rev-vdW-DF2 run on elementary step HCOOH* → CHOH* + O* on F-covered Mo(110) with 7.1 preadsorbed F atoms per nm², 1.12 nm² cell (remark: this method missed its lab check on clean surfaces' barriers; the barrier may be too high, as the path starts above the reactants' lowest state; the layer rearranges into a higher form than its reference, and a lower one may exist; any barrier to entering the layer is left out) finished: apparent activation energy relative to the gas-phase reactant = -0.91 eV